Crystal	Symmetry	System	Functional	Remark	Result
KTaO3	C2/m	neutral K vacancy, 30-atom cell	r2SCAN+rVV10	-	total spin magnetic moment of the cell 1 μ_B; largest local spin magnetic moment μ_spin 0.478 μ_B
monoclinic ScIn2AlO6	C2/m, no. 12	As incorporated on the O sublattice (As_O) (3-fold site), 1 in 24	LDA	-	total spin magnetic moment of the cell 1 μ_B; largest local spin magnetic moment μ_spin 0.556 μ_B
hexagonal BaAlBO3F2	P-62c, no. 190	Hg incorporated on the Al sublattice (Hg_Al), 1 in 6	mBEEF	-	total spin magnetic moment of the cell 1 μ_B; largest local spin magnetic moment μ_spin 0.182 μ_B
monoclinic ordered In0.5Ga0.5S0.25Se0.75	Pm, no. 6	neutral Ga vacancy defect (Vac_Ga) (next to 1 Ga, 2 S and 1 Se), 32-atom cell	r2SCAN+D4	doubtful: the moment doesn't fit the electron count, so bands are partly filled on this k-mesh	total spin magnetic moment of the cell 0.832 μ_B; largest local spin magnetic moment μ_spin 0.124 μ_B
monoclinic ordered W0.75Mo0.25Se0.75Te1.25	Cm, no. 8	Nb incorporated on the W sublattice (Nb_W) (site 2 of 3), 1 in 6	optB88-vdW	doubtful	total spin magnetic moment of the cell 0.003 μ_B; largest local spin magnetic moment μ_spin 0.001 μ_B
MnGa2S3Te	P1	neutral Ga-on-Te antisite, 35-atom cell	GGA-PBEsol	-	total spin magnetic moment of the cell 24 μ_B; largest local spin magnetic moment μ_spin 4.097 μ_B
CrZnSF5	P1	neutral F vacancy (site 8 of 10), 32-atom cell	HSE	-	total spin magnetic moment of the cell 13 μ_B; largest local spin magnetic moment μ_spin 2.599 μ_B
monoclinic In3GaAl2P6	Pm, no. 6	neutral P vacancy defect (Vac_P) (site 5 of 6), 24-atom cell	LAK	doubtful	total spin magnetic moment of the cell 1 μ_B